First-principles data

DFT-PBEsol predicts that Ge₂SnSSe₂ [C2] (C2-type order, 50% pairs of dissimilar atoms) (remark: doubtful: it relaxed to a cell whose proportions differ from the given one's by over 8%) has a total energy with respect to the Imm2-ordered phase of -2.249 meV per atom.
r²SCAN+D3(BJ) gives SbCl₅ [P2₁/c] (external pressure of 2 GPa) a hole effective mass (harmonic mean over directions) of 2.038 m0.